LDA run on Sr2ZnS3 [Pnma], Bi substituting for Zn, 1 in 8 (remark: doubtful: it includes the strain energy of another functional's geometry) finished: ΔE_sub = 3.8 eV
HSE run on monoclinic MoB [C2/c], substitutional Mg impurity at the Mo site, 1 out of 14 finished: ΔE_sub = 1.2 eV
HSE run on tetragonal Au3PdLa2Ge4 [P-4m2], substitutional In impurity at the Ge site (site 2 of 3), 1 out of 16 (remark: doubtful) finished: ΔE_sub = -0.2 eV
GGA-PBEsol run on hexagonal NbTa2N3 [P6_3/mmc], substitutional Sb impurity at the Ta site, 1 out of 16 finished: ΔE_sub = 5.8 eV
SOGGA run on tetragonal TiW3Ta2C6 [P4mm], substitutional Sn impurity at the Ta site (site 2 of 2), 1 out of 8 (remark: doubtful: it includes the strain energy of another functional's geometry) finished: ΔE_sub = 5.4 eV
MACE-MPA-0 (machine-learned potential) run on tetragonal Ga5Mn2 [P4/mbm], substitutional Mo impurity at the Mn site, 1 out of 12 finished: ΔE_sub = 0.4 eV
r²SCAN run on tetragonal Ti5Se4 [I4/m], substitutional Si impurity at the Ti site (12-fold site), 1 out of 15 finished: ΔE_sub = 1.3 eV
LDA run on Ta2N [P-31m], Sr substituting for Ta, 1 in 18 (remark: doubtful: it includes the strain energy of another functional's geometry) finished: ΔE_sub = 3.3 eV
r²SCAN run on trigonal Ni2ScP2 [P-3m1], substitutional Zr impurity at the Sc site, 1 out of 6 finished: ΔE_sub = -0.1 eV
GGA-PBEsol run on chalcopyrite CuInS2 [I-42d], Bi substituting for Cu, 1 in 8 finished: ΔE_sub = 2.2 eV
rev-vdW-DF2 run on tetragonal ordered AlP0.5Sb0.5 [I-42d], substitutional Sn impurity at the Sb site, 1 out of 16 (remark: doubtful: it includes the strain energy of another functional's geometry) finished: ΔE_sub = 1.4 eV
MACE-MPA-0 (machine-learned potential) run on hexagonal Ru3Cr [P-6m2], substitutional W impurity at the Cr site, 1 out of 9 finished: ΔE_sub = -0.2 eV
HSE run on cubic Zn2PtCo [Fm-3m], substitutional Cu impurity at the Zn site, 1 out of 16 (remark: doubtful: it includes the strain energy of another functional's geometry) finished: ΔE_sub = -6.8 eV
SOGGA11 run on WGeSi [P4mm], Al substituting for Si (next to 1 Ge, 4 Si and 5 W), 1 in 16 (remark: doubtful: it includes the strain energy of another functional's geometry) finished: ΔE_sub = -0.2 eV
r2SCAN+rVV10 run on monoclinic TiBa2O4, substitutional Lu impurity at the Ba site (8-fold site), 1 out of 8 (remark: doubtful: it includes the strain energy of another functional's geometry) finished: ΔE_sub = 0.4 eV
TPSS run on orthorhombic Pb3O4 [Pbam], substitutional As impurity at the Pb site (site 1 of 2), 1 out of 12 (remark: doubtful: it includes the strain energy of another functional's geometry) finished: ΔE_sub = -0.5 eV